Formula; Symmetry; Theory; Result
Na2Mg3C6Cl8; P-3m1; a learned potential, quasi-harmonic to first order, on a structure that the potential relaxed and DFT didn't; "mean linear thermal expansion at 300 K by a learned potential 16.4 10⁻⁶/K; mean Grüneisen parameter at 300 K by a learned potential 0.88; thermal pressure coefficient at 300 K by a learned potential 1.44 MPa/K; thermal expansion along a at 300 K by a learned potential 3.8 10⁻⁶/K; thermal expansion along b at 300 K by a learned potential 3.8 10⁻⁶/K; thermal expansion along c at 300 K by a learned potential 41.5 10⁻⁶/K"
La2(SO4)3; C222; PET-MAD, quasi-harmonic to first order (on a structure that the potential relaxed and DFT didn't); "mean linear thermal expansion at 300 K by a learned potential 1.9 10⁻⁶/K; mean linear thermal expansion from 300 to 1000 K by a learned potential 3.1 10⁻⁶/K; mean Grüneisen parameter at 300 K by a learned potential 0.20; thermal expansion along a at 300 K by a learned potential -2.7 10⁻⁶/K; thermal expansion along b at 300 K by a learned potential -3.8 10⁻⁶/K; thermal expansion along c at 300 K by a learned potential 12.2 10⁻⁶/K"
3R-CuCrO2; -; a learned potential, quasi-harmonic to first order, on a structure that the potential relaxed and DFT didn't; "mean linear thermal expansion at 300 K by a learned potential 4.7 10⁻⁶/K; mean linear thermal expansion from 300 to 1000 K by a learned potential 6.3 10⁻⁶/K; mean Grüneisen parameter at 300 K by a learned potential 0.80; thermal pressure coefficient at 300 K by a learned potential 2.27 MPa/K; thermal expansion along a at 300 K by a learned potential 6.4 10⁻⁶/K; thermal expansion along b at 300 K by a learned potential 6.4 10⁻⁶/K"
AlU3O6(OH)6; R-3; PET-OMat, quasi-harmonic to first order, on a structure that the potential relaxed and DFT didn't; "mean linear thermal expansion at 300 K by a learned potential 13.2 10⁻⁶/K; mean linear thermal expansion from 300 to 1000 K by a learned potential 16.0 10⁻⁶/K; mean Grüneisen parameter at 300 K by a learned potential 0.75; thermal pressure coefficient at 300 K by a learned potential 1.75 MPa/K; thermal expansion along a at 300 K by a learned potential 13.6 10⁻⁶/K; thermal expansion along b at 300 K by a learned potential 13.6 10⁻⁶/K"